Calculated properties

Formula	Symmetry	System	Theory	Remark	Result
the reaction Ir(C2H4)2(Cp)* → Ir(C2H4)2* + (Cp)* on Ir(211) precovered with 7.7 O per nm²	-	1.82 nm² cell	harmonic transition-state theory on optB88-vdW//rev-vdW-DF2	the same calculation in rev-vdW-DF2 missed its lab check on clean surfaces' barriers; the barrier may be too high, as the path starts above the reactants' lowest state; a lower path may have been missed; any barrier to entering the layer is left out; DFT didn't follow the whole path; may be too fast, as any rise to the separated fragments isn't counted	log10(sr) at 300 °C, with sr the reactive sticking coefficient without blocking by the layer 0.0
TaN(100) (cubic, clean, distorted)	-	surface Ta atom (bonded to 4 N, and to Cl of the adsorbate; 0.1 Å above the adsorbate-free surface's top heavy atom) beside reacted SiCl2 (split into ClSi (on N and Ta) and Cl (on Ta)), adsorption density 0.65 nm⁻²	RPBE ΔSCF on r²SCAN+rVV10 geometries	its lab check passed, but had no case like this; the thin slab distorts; the surface is metastable, as it has a lower form; includes a rearrangement of the slab; the slab is probably too thin, so it may be 0.4 eV off; other products may be lower	ΔBE(Ta 4f7/2) vs. the substrate peak -0.03 eV
ZrSiO4	I41/amd	Mg on Si's site	r²SCAN with HSE06 band edges	the host's gap may be too narrow; the carriers probably lie mostly on the host's atoms	(+2/+1) charge transition level above the VBM 1.07 eV; (+2/+1) charge transition level below the CBM 5.38 eV
m-HfO2	-	Sr_Hf–Ti_Hf, -1 charge state, S = 1/2, symmetry close to C1	r²SCAN on HSE06 geometries	this charge is never the stable one	net spin magnetization summed over all Hf sites -0.02 electrons; net spin magnetization summed over all O sites 1.03 electrons; net spin magnetization summed over all Sr sites 0.01 electrons; net spin magnetization summed over all Ti sites -0.02 electrons
Hf0.5Zr0.5O2:Ba (Pca2₁, 3.12% cation-site substitution, 1.56% of O sites vacant for charge balance)	-	in-plane lattice fixed to the polar phase's (001) plane at -3% biaxial strain, most stable orientation of this phase, one Zr16Hf15BaO63 special quasirandom structure	LDA	not checked against measurements	minimum pseudocubic lattice parameter 4.849 Å; intermediate pseudocubic lattice parameter 5.061 Å; longest pseudocubic axis 5.274 Å
N(CH3)2(a) → CH3NCH2(a) + H(a) on Si-terminated Mo3Si(110) predosed to a coverage of 14.8 N atoms/nm²	-	surface cell area 1.35 nm²	RPBE//rev-vdW-DF2	the surface itself rearranges; the layer rearranges into a lower form than its reference; the layer has a lower arrangement that the search missed; counts from the reactant's rearranged layer; may include a further rebuilding of the surface	ETS − EIS, with the adsorbed reactant as initial state 1.30 eV
SiO2/Si(001) stack (structure 3)	-	Si atom (bonded to 3 O at 1.63 to 1.65 Å and 1 Si at 2.53 Å; 1.3 Å from the defect's centre; 4.6 Å into the amorphous SiO2 from the interface) at an O vacancy (charge 0; 5.6 Å into the amorphous SiO2 from the interface) in a stack	r²SCAN ΔSCF on HSE06 geometries	atoms' shifts narrowly missed their lab check; one small model of the interface; the frozen core made Si's shifts 12% too large in test molecules	ΔEB(Si 2p) relative to the same atom in the defect-free system -0.65 eV
hexagonal BN	-	Mg_B–N_B, at the measured lattice, charge +1, atom: N with 2 B at 1.37 to 1.39 Å and 1 Mg at 1.88 Å, 1.6 Å from the defect	PBEsol ΔSCF on r²SCAN geometries	such values missed their lab check	change in nitrogen 1s binding energy from its perfect-crystal value -1.73 eV
bilayer of GaSe-type GaInS2 (S-In-Ga-S from the bottom) on GaSe-type GaInS2 (S-Ga-In-S from the bottom) in AbbA AbbA stacking	-	stacking sequence read from the bottom up, capital letters denote anions	HSE06-D3(BJ) on r²SCAN+rVV10 geometries	not checked against measurements; sensitive to the layer spacing, which this method didn't relax	relative stacking energy (AbbA BccB set to zero) 103.27 meV per unit cell
(0001) face of low quartz (α-SiO2), terminated by geminal silanols at 9.7 per nm²	-	Cl atom (bonded to In; one of 3 alike) of intact adsorbed InCl3, adsorption density 0.70 nm⁻²	r²SCAN+rVV10	-	bond length d(Cl-In) 2.34 Å; height relative to the topmost heavy atom of the surface before adsorption 2.1 Å
monoclinic ZrO2	-	C_O–Ge_Zr, charge -2, at a 4-fold site of O, C1 symmetry, atom: the defect's C, with 1 Ge, 3 Zr and 2 O as neighbours	HSE06 at r²SCAN's lattice	-	Einstein wavenumber ν̃_E in the stiffest direction with the remaining atoms held fixed 769 1/cm
Si(110):H (1 H per top Si)	-	etch step (*Si)(*SiH)2SiI + HI(g) → (*Si)(*SiH)SiI2 + *SiH2 (HI breaking the Si-Si chain bond), 1.25 nm² surface cell	HSE06-D3(BJ)//r²SCAN+rVV10 with a ωB97M-V cluster correction	r2SCAN+rVV10 missed its lab check on barriers; no saddle was found	activation energy from the adsorbed state 1.96 eV
non-crystalline In-Zn oxide of metal composition In:Zn = 1:3	-	O atom (bonded to 1 In and 3 Zn; 3.14 Å from the defect) at an O vacancy holding two H (charge +2; as one H on metal and a hydroxyl; the missing O was bonded to 4 Zn; nearest metals Zn at 1.9 Å, Zn at 1.9 Å, Zn at 2.1 Å, Zn at 3.2 Å and Zn at 3.4 Å)	r²SCAN	such values missed their lab check; a learned potential made the glass	C_Q(¹⁷O) -2.94 MHz; quadrupolar asymmetry parameter ηQ 0.67
Nb substituting for one Mo atom 2.3 Å beneath the stepped Mo(321) surface	-	-	r²SCAN+rVV10 on rescaled rev-vdW-DF2 geometries	the same calculation in rev-vdW-DF2 missed its lab check on pure metals	E_sub (Nb replacing Mo, solid Nb and Mo as references) -0.42 eV; segregation energy ΔE_seg referenced to a like site 4.0 Å beneath the surface (negative values favour this site) -0.01 eV
(0001) surface of fluorinated α-Al2O3, 10.2 F atoms/nm²	-	ligand transfer F* + Sn(acac)2 → acac* + SnF(acac), which hands acac to a top Al atom (originally bonded to 2 O and 2 F), 1.37 nm² surface cell	r²SCAN+rVV10	the saddle covers only part of the step; the saddle may be that of another motion; the starting site has a lower form	O-Al separation at the saddle point (bond formed in the reaction) 3.15 Å; Sn-F separation at the saddle point (bond formed in the reaction) 2.77 Å; Sn-O interatomic distance at the saddle point, shorter of two bonds the reaction breaks 2.21 Å; Sn-O distance at the transition state, a bond that the reaction breaks, longer of two 2.28 Å; fluorine-aluminum distance in the transition-state geometry, for the bond that breaks 1.63 Å; minimum possible magnitude of the TS imaginary frequency 30 1/cm
MoSi2	I4/mmm	molybdenum atoms randomly occupying silicon lattice sites, 3.2 per 100 lattice sites, i.e. 5% of the Si sublattice, ferromagnetic initialization	LDA on PBEsol geometries	relaxed without spin	density of states at the Fermi level 0.24 states/(eV atom)